Mg2Zr3PdPt2Al (Amm2)
functional: r2SCAN
shear modulus: 46.8 GPa
Young's modulus: 125 GPa
Poisson ratio: 0.34
density: 8.42 g/cm³
hydrostatic bulk modulus: 129 GPa
universal anisotropy index: 1.0

monoclinic PdSc3Ge3 (C2/m)
functional: r2SCAN
shear modulus: 58.8 GPa
Young's modulus: 149 GPa
Poisson ratio: 0.27
density: 5.91 g/cm³
hydrostatic bulk modulus: 107 GPa
universal anisotropy index: 0.10

hexagonal Ni3Ti3GeSi2 (P-62m)
functional: r2SCAN
shear modulus: 94.2 GPa
Young's modulus: 240 GPa
Poisson ratio: 0.28
density: 6.25 g/cm³
hydrostatic bulk modulus: 179 GPa
universal anisotropy index: 0.33

orthorhombic Al3AgCa4 (Pmm2)
functional: r2SCAN
shear modulus: 20.2 GPa
Young's modulus: 50.9 GPa
Poisson ratio: 0.26
density: 2.62 g/cm³
hydrostatic bulk modulus: 32.0 GPa
universal anisotropy index: 2.1